transition-state theory on r2SCAN+rVV10 (no better than guessing on published processes) run on bare Cu(111) versus amorphous Al2O3 with 7.2 OH per nm², initial uptake of pentakis(dimethylamido)tantalum with no inhibitor, precursor at 10 Pa (remark: this method missed its lab check on sticking probabilities; first steps on ideal surfaces, not a film's selectivity; one patch of a glass that a learned potential made; the slab has a lower form; this approach missed its lab check on selectivity; uptake on Cu(111) may be too high) finished: log10 uptake rate on Cu(111) minus log10 uptake rate on Al2O3 at 150 °C = 0.0, log10 uptake rate on Cu(111) minus log10 uptake rate on Al2O3 at 250 °C = 0.0, log10 uptake rate on Cu(111) minus log10 uptake rate on Al2O3 at 350 °C = -0.2